First-principles data

HISS run on Pt₄Ni₃Pd₃Cu₂ in I4/mmm finished: density of states N(E) averaged over approximately EF ± 0.4 eV = 0.424 states/eV per atom, electron spin polarization in an energy window around EF = -28.65 %, largest local magnetic moment (spin contribution) = 1.440 μ_B
HSE06 run on Ta₂VO₆ in C2/m, (010) surface plane, 3.7 Å thick film finished: surface energy per unit area = 0.9 J m⁻²
HSE06 run on GeSbTe₃ in P2₁/m finished: computed E_gap = 0.0 eV
WC run on RbK₂Cu₃As₂ in R3̄m, tin on the arsenic site (Sn_As), sublattice concentration 1/8 (remark: doubtful: it includes the strain energy of another functional's geometry) finished: energy of substitution = 1.9 eV
r2SCAN run on Al₂AsSb in R3̄m finished: atomic volume = 21 Å³/atom
r2SCAN run on Fe11Co5 in P4/mmm finished: density of states N(E) averaged over approximately EF ± 0.4 eV = 0.370 states/eV per atom, electron spin polarization in an energy window around EF = -28.00 %, largest local magnetic moment (spin contribution) = 2.916 μ_B
r2SCAN run on Hg₅S₂Se₂Te in I4̄m2, (100) surface plane, 4.3 Å thick film finished: computed E_gap = 1.0 eV
MS1 run on La3Ga in P63/mmc, Al substituting for Ga, 1 in 6 finished: density of states N(E) averaged over approximately EF ± 0.4 eV = 1.003 states/eV per atom
PBEsol run on Cd₄Hg₆Se₄TeS₅ in Pm finished: mean bond length at the Te site for 4-fold coordination = 2.770 Å, mean bond length at the S site for 4-fold coordination = 2.562 Å
r²SCAN+rVV10 run on MnFe4Ni5 in P4/m, (110) surface, 11.7 Å film finished: work function = 4.2 eV
SevenNet-l3i5 (machine-learned potential) run on NiZnAs in P4/nmm finished: arithmetic mean of the Voigt and Reuss shear moduli = 17.83 GPa, polycrystalline Young's modulus (Hill) = 50.37 GPa, C11 = 127.2 GPa, C12 = 68.67 GPa, C13 = 76.34 GPa, C33 = 182.2 GPa
HSE06 run on ScMnAlS₄ in Imma finished: computed widest gap in the density of states around EF = 1.251 eV, computed HOMO-LUMO gap = 1.251 eV, largest local magnetic moment (spin contribution) = 4.525 μ_B
PBEsol run on Tl₅Br₄I in C2/m, (100) surface plane, 13.5 Å thick film finished: electron affinity = 3.1 eV
HSE06 run on tetragonal Heusler FeRh₂Sn, (100) surface plane, 4.1 Å thick film finished: work function = 4.3 eV
PET-MAD-S 1.6 (machine-learned potential) run on Na₄SnSe₄ in P4̄2₁c finished: formation enthalpy = -1.1 eV atom⁻¹
r2SCAN run on La₂ScIr₄Sb₃ in C222 finished: lattice parameter a = 6.139 Å, unit cell dimension b = 6.140 Å, cell length c = 11.42 Å
OFR2 run on PbS₂ in Pa3̄ (remark: doubtful: it includes the strain energy of another functional's geometry) finished: formation enthalpy = -0.4 eV atom⁻¹
r2SCAN run on TaSe₂ in C2/m (remark: doubtful: it includes the strain energy of another functional's geometry) finished: formation enthalpy = -0.9 eV atom⁻¹
HSE06 run on TaRuRhGa in I4̄m2 (remark: doubtful: it includes the strain energy of another functional's geometry) finished: formation enthalpy = -0.8 eV atom⁻¹
MS0 run on Sr₂CdSb₂ in Cmc2₁, (110) surface plane, 9.1 Å thick film finished: electron affinity = 2.2 eV
r2SCAN run on L12 TiCo₃ in Pm3̄m, germanium on the titanium site (Ge_Ti), sublattice concentration 1/8 (remark: doubtful: two programs disagree under PBEsol) finished: net magnetic moment of the simulation cell (spin only) = 23.63 μ_B
TM run on Ta₂Cr₂O₁₁ in R3̄m (remark: doubtful: it includes the strain energy of another functional's geometry) finished: formation enthalpy = -2.1 eV atom⁻¹
HSE06 run on Pd₈AuSn₆ in R3̄, platinum on the palladium site (Pt_Pd) (12-fold site), sublattice concentration 1/16 finished: energy of substitution = 0.3 eV
TASK run on MgS in P4₂/mnm, (100) surface plane, 10.2 Å thick film finished: computed E_gap = 5.6 eV
r2SCAN run on Nb₃Si₅C₈ in P3m1 finished: lattice parameter a = 3.182 Å, cell length c = 21.60 Å
HSE06 run on YAlSi in P-62m, (10-10) surface, 12.1 Å film (remark: doubtful: it includes the strain energy of another functional's geometry) finished: surface energy per unit area = 1.3 J m⁻²
rev-vdW-DF2 run on Pt₅SnP in P4/mmm, neutral platinum vacancy defect (v_Pt) (12-fold site), 28 atoms per supercell, pure elements as reference (remark: doubtful: it includes the strain energy of another functional's geometry) finished: energy of formation = -0.1 eV
r2SCAN run on Ir₂Co₅ in C2/m, (001) surface plane, 16.8 Å thick film finished: mean nearest-neighbour distance = 2.507 Å, slab thickness between the outermost nuclei = 15.94 Å, minimum atomic pair distance r_min = 2.383 Å
r2SCAN run on Sr2IrCd2 in C2/m finished: formation enthalpy = -0.3 eV atom⁻¹
PBEsol run on FeSn₄ in P4/mcc, (101) surface plane, 4.2 Å thick film finished: surface energy per unit area = 0.7 J m⁻²
HSE06 run on MgHgS₂ in Cm finished: computed lowest direct band-gap energy E_dir = 2.043 eV
r2SCAN run on MgCu2SiS2Se2 in Fmm2, (110) surface, 13.8 Å film finished: electron affinity = 4.2 eV